DFT results

Q: What does DFT (r2SCAN) give for CrRu$_5$ (space group Cm, No. 8)?
A: The lattice constant a is 9.639 Å, the lattice constant b is 2.689 Å and the lattice constant c is 6.282 Å.

Q: What does HISS give for Co$_3$Al$_4$(11$\bar{2}$0) surface (space group R3m, No. 160) (4.1-Å-thick slab) (remark: doubtful)?
A: The work function is 4.30 eV.

Q: What does HISS give for SrNiCuSi(11$\bar{2}$0) surface (space group P$\bar{6}$m2, No. 187) (10.1-Å-thick slab) (remark: doubtful: it includes the strain energy of another functional's geometry)?
A: The surface energy is 1.16 J/m2.

Task: estimate the PET-MAD-S 1.6 (machine-learned potential) result for a neutral In vacancy defect (site 2 of 2) in Pd$_{15}$CuIn$_4$ (space group P4/mmm, No. 123) (vs. pure elements, 40 atoms/cell).
Answer: defect formation energy 3.41 eV